Simulation summary

DD-PBE0 on HSE06 geometries gives a titanium dopant on a hafnium site neighboring a lutetium dopant on a hafnium site (Ti_Hf–Lu_Hf) in monoclinic hafnium oxide (space group P2₁/c, No. 14) (charge +1, spin 1, about C1 symmetry, nucleus: Ti with 7 O at 1.82 to 2.22 Å, part of the defect, 2.08 Å from the atom with the most spin) (remark: not checked against measurements) a quadrupole coupling eQVzz/h of ⁴⁷Ti of 24.9 MHz.

HSE06 predicts that a palladium dopant on a cadmium site (Pd_Cd) in zinc-blende cadmium sulfide has a distance from the Pd atom to its nearest neighbour, S (charge +2) of 2.22 Å, a displacement of the Pd atom from the lattice site (charge +2) of 1.26 Å, a distance from the Pd atom to its nearest neighbour, S (charge +1) of 2.40 Å, a displacement of the Pd atom from the lattice site (charge +1) of 0.03 Å, a distance from the Pd atom to its nearest neighbour, S (charge -1) of 2.44 Å and a displacement of the Pd atom from the lattice site (charge -1) of 0.02 Å.

rev-vdW-DF2 gives an ordered monolayer of the sulfonic acid C18H38O3S (R-SO3H → RSO3* + ½ H2, R = octadecyl) on Rh(111) (clean surface) (molecules packed at 4.02 per nm², 1 to a cell) (remark: this kind of calculation missed its lab check) a monolayer thickness (from the uncoated surface's top atom to the molecules', not counting H) of 19.4 Å.

r2SCAN-D4//ωB97X-D3(BJ) predicts that the gas-phase reaction HfCp2Cl2 + Si(NH2)4 → Hf(NH2)CpCl2 + Si(NH2)3(cyclo[CHCHCHCHCH]) (second reactant: a molecular model of an amino group; surface modeled: silicon nitride) (remark: not checked against measurements) has a reaction enthalpy at 298 K of 107.1 kJ/mol.

PBEsol on r2SCAN geometries gives vacancy-mediated migration of antimony in WC (tungsten carbide) (space group P6̄m2, No. 187) (on the C sublattice, in a pair with one C vacancy) (remark: the same calculation in r2SCAN missed its lab check) an activation energy of diffusion at a fixed vacancy concentration of 3.76 eV.

r2SCAN ΔSCF predicts that an O atom (bonded to 4 Hf at 2.09 to 2.49 Å; 3.9 Å from the defect's centre; 4.2 Å into the amorphous HfO2 from the electrode's outer plane) at interstitial O (1.2 Å outside the electrode's outer plane) in a stack of amorphous HfO2 between Ti3AlC(001) electrodes (remark: atoms' shifts narrowly missed their lab check; one small model of the interface; includes a wider rearrangement of the stack; the stack's own moments are left out; the oxide's binding energies are probably too high) has a core-level O 1s binding energy (from the Fermi level, calibrated to one measured line) of 531.57 eV.

RPBE gives a single Al adatom at a B-type step on Al(111) with 50% Cu in the edge row, at every other site (remark: the same calculation in r2SCAN+rVV10 missed its lab check on barriers; the added element's arrangement is assumed) a hopping barrier on the upper terrace of 0.139 eV, a hopping barrier along the step's foot of 0.382 eV, a barrier for descending the step by a hop, from its upper edge of 0.221 eV, a Ehrlich-Schwoebel barrier by a hop (descent saddle less terrace saddle) of 0.126 eV, a barrier for descending the step by exchange, from its upper edge of 0.221 eV and a Ehrlich-Schwoebel barrier by exchange (descent saddle less terrace saddle) of 0.126 eV.

r2SCAN on HSE06 geometries predicts that Sr on Ga's site in wurtzite GaN (space group P63mc) (charge 0, spin 1/2, about Cs symmetry, nucleus: Ga with 4 N at 1.94 to 2.00 Å, 4.94 Å from the atom with the most spin) has a quadrupole coupling eQVzz/h of ⁶⁹Ga of 9.76 MHz and a net spin on the atom (in its Voronoi cell) of 0.000 electrons.

DD-r2SCAN predicts that Zr on Ga's site next to a vacancy of Ga in beta-Ga2O3 (space group C2/m) (on the Ga site with 4 O neighbours at a mean 1.84 Å and the Ga site with 4 O neighbours at a mean 1.84 Å, net spin 2 μB at charge 0 and 1 μB at charge -1) (remark: it has rearranged away from the named sites; one charge is never the lowest (negative U); the host also self-traps holes; such values missed their lab check) has a vertical emission energy if radiative (hole capture at charge -1) of 1.36 eV and a vertical photoionization energy (hole release from charge 0) of 4.14 eV.

PW6B95-D3(BJ) on a saddle from the learned potential OrbMol-v2 predicts that the gas-phase ligand exchange Mo(N(CH3)2)4 + SiH2I2 → Mo(N(CH3)2)3I + SiH2IN(CH3)2 (remark: not checked against measurements; DFT didn't confirm this saddle) has a transition-state electronic energy relative to the separated reactants (singlet path, step 1 of 2) of -16.0 kJ/mol.

PBEsol on r2SCAN geometries predicts that Ni on Ru's site in RuSi (space group Pm-3m) (remark: not checked against measurements) has a solution energy (against bulk Ni and bulk Ru) of 1.37 eV.

rev-vdW-DF2 with HSE06 band edges gives a fluorine dopant on a selenium site (F_Se) in antimonselite (antimony selenide) (4c site, 3 antimony neighbours, average distance 2.87 Å, chemical potentials fixed at the pure-element values) (remark: not checked against measurements) a formation energy with Fermi level in mid gap of -2.26 eV and a most stable charge with Fermi level in mid gap of 1 e.

HISS predicts that a missing oxygen atom near the interface of o-HfO₂(100) on a-SiO₂ (2-coordinated site (all Si) in amorphous SiO₂, 3.0 Å away from interface 1) (remark: one site in one model; the same calculation in HSE06 missed its lab check) has an effective correlation energy U (charge +1) of -0.96 eV.

r2SCAN+rVV10 gives the reaction 1/2 Br2(g) → Br(surface) on initially bare 4H-SiC(112̄0) slab + 7.5 Br nm⁻² (cell area 1.07 nm²) (remark: this method missed its lab check on metals) a mean reaction energy (from zero up to this coverage) of -1.90 eV and a mean reaction energy (from 3.7 per nm² up to this coverage) of -1.80 eV.

rev-vdW-DF2 + harmonic transition-state theory gives inward C diffusion at stepped Ru(101̄5) (carbon coverage 1.0 nm⁻², from the most favorable site on the surface to the most favorable one at most 2.15 Å beneath it) (remark: this method missed its lab check; a lower route may have been missed) a log10 of the rate constant in s⁻¹ (200 °C) of 2.8, a log10 of the rate constant in s⁻¹ (300 °C) of 4.6 and a log10 of the rate constant in s⁻¹ (400 °C) of 5.8.

r2SCAN+rVV10//rev-vdW-DF2 predicts that CCO* → C2* + O* on Mo(321) precovered with 18.9 O/nm² (A = 1.11 nm²) (remark: the same calculation in rev-vdW-DF2 missed its lab check on clean surfaces' barriers; the surface itself rearranges; the layer rearranges into a higher form than its reference, and a lower one may exist; an adsorbed state may be short-lived; the layer has a lower arrangement that the search missed; the barrier may be too high, as the path starts above the reactants' lowest state; counts from the reactant's rearranged layer; the top may be too high, as its layer is in a higher form than the reactant's; may include a further rebuilding of the surface) has a reverse activation barrier from the separately adsorbed products of 2.52 eV.

HSE06 on r2SCAN geometries gives an O atom (bonded to 2 In and 1 Zn; 3.90 Å from the defect) at interstitial H (charge -1; as a hydroxyl; nearest metals Zn at 2.4 Å, In at 2.6 Å, In at 2.7 Å, Ga at 2.9 Å and Zn at 2.9 Å) in amorphous InGaZnO_x (In/Ga/Zn molar ratio 1/1/2) (remark: such values missed their lab check; a learned potential made the glass; it may ionize in a larger cell; metals trap two of the electrons, and in HSE06 such forms are almost never as stable as charge +1; includes a lasting rearrangement of the glass) a quadrupole coupling C_Q of ¹⁷O of 3.75 MHz.

PW6B95-D3(BJ)//ωB97X-D3(BJ) gives the gas-phase addition MoO₂(C5H7O2)2 + SiH₄ → Mo(SiH₃O)(C5H7O2)2(OH) (acac: acetylacetonate) (remark: not checked against measurements) a reaction enthalpy at 298 K of -127.4 kJ/mol.

HSE06 predicts that a barium dopant on an indium site (Ba_In) in ordered In₀.₅Al₀.₅P (space group P4̄m2, No. 115) (remark: not checked against measurements) has a highest stable charge of 1 e and a lowest stable charge of -1 e.

LAK on r2SCAN geometries predicts that an O atom (bonded to 1 Ga and 3 Zn; 2.94 Å from the defect) at an O vacancy holding two H (charge +2; as one H on metal and a hydroxyl; the missing O was bonded to 4 Zn; nearest metals Zn at 1.9 Å, Zn at 2.0 Å, Zn at 2.4 Å, Zn at 2.7 Å and Zn at 3.5 Å) in non-crystalline Ga-Zn oxide of metal composition Ga:Zn = 1:5 (remark: such values missed their lab check; a learned potential made the glass) has a quadrupole coupling C_Q of ¹⁷O of -2.28 MHz.

rev-vdW-DF2 gives the reaction O2* → 2 O* on Si-terminated Mo3Si(110) precovered with 17.0 O per nm² (A = 1.35 nm²) (remark: the layer has a lower arrangement that the search missed; the surface itself rearranges; counts from the reactant's rearranged layer; the search may have missed a lower arrangement of the layer; may include a further rebuilding of the surface) a O-O distance in the transition state (breaking bond) of 1.97 Å, a magnitude of the transition state's imaginary frequency (rigid slab) of 349 cm-1, a net Bader charge on the adsorbate in the transition state of -1.87 e and a zero-point correction to the forward barrier of -0.03 eV.

ωB97M-V with measured sublimation enthalpies predicts that the reaction Pt(CH3)3Cp(g) + 71/4 O3(g) → Pt(s) + 8 CO2(g) + 21/4 H2(g) + 71/4 O2(g) + 7/4 H2O(g) (remark: this method missed its lab check) has a reaction enthalpy at 298 K of -72.38 eV.

optB88-vdW//rev-vdW-DF2 gives the reaction Si2H6* → 2 SiH3* on Si-terminated PtSi(011) (axes b < a < c) precovered with 5.1 F per nm² (1.58 nm² cell) (remark: the same calculation in rev-vdW-DF2 missed its lab check on clean surfaces' barriers; only an estimate, as no saddle converged) a reverse activation barrier from the separately adsorbed products of 2.49 eV, an energy of the transition state relative to the gas-phase reactant of 1.56 eV and an energy of the transition state less that on the clean surface, both relative to the gas of 1.35 eV.

HISS predicts that interstitial H in amorphous In-Ga-Sn-Zn oxide (In:Ga:Sn:Zn = 2:1:1:2) (simulation cell of 145 atoms, sample ID 3, Fermi level at the conduction band bottom, energies vs. ½H₂) (remark: a learned potential made the glass; the activation energy is too high, to judge by measurements on In-Ga-Zn oxides) has a lowest formation energy plus long-range migration barrier (charge +1) of 0.57 eV.